DFT (r2SCAN) gives orthorhombic PtPd5Ba4P6 [Immm, #71] an E_f of -0.95 eV atom⁻¹.
r2SCAN+rVV10 gives monoclinic Al2GaP3 [Cc, #9] a maximum directional lattice thermal conductivity at 300 K from the Boltzmann transport equation with r2SCAN of 40.12 W/(m·K).
DFT (r2SCAN) gives cubic Ni2BiO4 [Fd-3m, #227] an avg. imaginary dielectric constant from band-to-band transitions (800–2500 nm) of 7.7, a volume-normalized absorption cross-section of a small spherical particle in water, averaged over λ = 700–1350 nm of 10.0 μm² per μm³ and a volume-normalized absorption cross-section of a small spherical particle in water, averaged over λ = 400–700 nm of 12.5 μm² per μm³.
hybrid DFT (HSE06) predicts that trigonal Eu3Si6O9N4 [P3, #143] has a phonon mean free path at 50% cumulative lattice thermal conductivity at 300 K (BTE, HSE06) of 18.2 nm and a fraction of the scattering of heat-carrying phonons arising from four-phonon (4ph) processes in an HSE06 Boltzmann transport calculation at 300 K of 8.4 %.
r2SCAN's bands fitted to HSE06's (with spin-orbit coupling) gives hexagonal SnAgLa3S7 [P6_3, #173] a HSE06 band gap of the underlying bands, including spin–orbit coupling of 2.92 eV.
r2SCAN+U predicts that a (10-12)-oriented surface of 4H-Mn2SrBaO6 has a surface energy per unit area of 1.17 J/m².
hybrid DFT (HSE06) predicts that tetragonal AgGdTe2 [P-42_1m, #113] has a theoretical VBM–CBM gap of 1.47 eV.
DFT (r2SCAN) gives orthorhombic Bi4Ti3Ca [Fmmm, #69] a ρ_calc of 8.68 g/cc, an energy above the lowest-energy combination of other phases of -52 meV atom⁻¹, a cohesion energy of 3.62 eV atom⁻¹ and a DOS(EF) of 0.34 per eV per atom.
DFT (r2SCAN) predicts that monoclinic (CH8N5)(C4N5) [P2_1, #4] has a bulk elastic modulus of 11 GPa.
DFT (r2SCAN) gives Pb3SnO8 [Immm] a phonon MFP at 50% of cumulative κL at 300 K from the Boltzmann transport equation with r2SCAN of 39.3 nm and a Γ_4ph/Γ_total of heat-carrying phonons at 300 K (r2SCAN, BTE) of 8.3 %.
DFT (r2SCAN) predicts that a (001)-oriented surface of monoclinic Cu2PbO2 [C2/c, #15] has a surface energy per unit area of 0.68 J/m².
DFT (r2SCAN) gives orthorhombic MoScB4 [Pmma, #51] (spin-orbit: if heavy) a r2SCAN electron-phonon resistivity at 300 K in the lowest-resistivity direction, including any SOC correction of 17.45 uOhm cm, a resistivity anisotropy ρ_max/ρ_min (r2SCAN, with any spin-orbit correction) of 1.48, a phonon-limited resistivity at 77 K from the Ziman formula (r2SCAN, including any spin-orbit correction) of 2.06 uOhm cm, a relative increase in electron-phonon resistivity with temperature at 300 K in r²SCAN (spin-orbit correction included, if any) of 0.448 % per K, a Drude relaxation time at 300 K (r2SCAN, with any spin-orbit correction) of 10.6 fs and a Drude plasma frequency from r2SCAN, SOC-corrected where applicable of 4.83 eV.
r2SCAN+rVV10 gives hexagonal InS [P6_3/mmc, #194] a r2SCAN phonon thermal conductivity in the a direction at 300 K from Boltzmann transport theory of 15.32 W/(m·K), a BTE-calculated b-direction phonon thermal conductivity κph at 300 K in r2SCAN of 15.32 W/(m·K), a c-axis κ_lat at 300 K from first-principles Boltzmann transport (r²SCAN) of 2.15 W/(m·K), a phonon MFP at 50% of cumulative κL at 300 K from the Boltzmann transport equation with r2SCAN of 77.7 nm, an isotopically pure average lattice thermal conductivity at 300 K (r2SCAN, BTE) of 11.02 W/(m·K) and a Γ_4ph/Γ_total of heat-carrying phonons at 300 K (r2SCAN, BTE) of 17.0 %.
r2SCAN+U gives a (11-2)-oriented surface of triclinic Ni4Bi3LaO12 [P1, #1] (remark: may be polar) a surface energy per unit area of 1.11 J/m².
DFT-PBEsol predicts that Fe5B3 [I4/mcm] has an average transport spin polarization P (phonon scattering only) of 22 %, a highest spin polarisation of the phonon-limited conductivity along any direction of 22 %, a magnitude of the mean phonon-limited current spin polarization of 22 % and a ρel-ph (T = 300 K, lowest-resistivity direction) of 43.82 uOhm cm.
hybrid DFT (HSE06) predicts that triclinic PtTeCl2 [P-1, #2] has a theoretical VBM–CBM gap of 1.83 eV.
DFT (r2SCAN) gives orthorhombic ZnCa3 [Cmcm, #63] a plasma energy (minimum over polarisation directions) of 3.03 eV, a second-largest principal plasma energy ħω_p as a fraction of the largest of 0.97, a solar absorptance αs (flat surface) of 29 %, a light transmittance τv of a layer of thickness 10 nm under daylight illumination of 53.2 %, a Q_LSP (−ε′/ε″) at 555 nm of 1.46 and a reflectance R at λ = 555 nm of 69 %.
DFT (r2SCAN) predicts that CuAu-ordered InCuS2 has a ρ_calc of 4.74 g/cc, an energy above the lowest-energy combination of other phases of -42 meV atom⁻¹ and a cohesion energy of 3.69 eV atom⁻¹. Experiment gives InCuS2 (chalcopyrite, I-42d) a density of 4.71 g/cm³.
DFT (r2SCAN) predicts that a (110)-oriented surface of GaP has a surface energy per unit area of 0.91 J/m². Experiment gives it a surface energy of 1.9 J/m² (zinc-blende, (110) face).
G0W0 from r2SCAN (with r2SCAN's spin-orbit coupling added) predicts that In4SnTe7 [Pc] has a theoretical Eg^dir (G0W0+SOC) of 1.86 eV and a theoretical difference between the direct and fundamental band gaps (G0W0+SOC) of 0.00 eV.
r2SCAN+rVV10, for the best-conducting or the mean polarisation gives tetragonal Ga2FeMn [P4/mmm, #123] (remark: above a zero of ε1 at 0.74 eV that is too damped to count) a lowest plasmon energy for the most conductive or the average polarisation of 16.33 eV.
r2SCAN+rVV10 gives a (114)-oriented surface of tetragonal Pt7YSi2 [I4/mmm, #139] a work function of 4.84 eV.
DFT (r2SCAN) gives CdGeAsP [I212121] a maximum directional lattice thermal conductivity at 300 K from the Boltzmann transport equation with r2SCAN of 8.60 W/(m·K).
hybrid DFT (HSE06) gives rhombohedral LaKTe2 [R-3m, #166] a phonon thermal conductivity along a at 300 K from the BTE with HSE06 force constants of 2.86 W/(m·K), a lattice thermal conductivity κb at 300 K from HSE06 BTE calculations of 2.86 W/(m·K), a phonon thermal conductivity along c at 300 K from Boltzmann transport calculations with the HSE06 hybrid functional of 1.21 W/(m·K), a phonon mean free path at 50% cumulative lattice thermal conductivity at 300 K (BTE, HSE06) of 18.3 nm, a κL,avg (300 K, isotopically pure, BTE, HSE06) of 2.34 W/(m·K) and a fraction of the scattering of heat-carrying phonons arising from four-phonon (4ph) processes in an HSE06 Boltzmann transport calculation at 300 K of 15.2 %.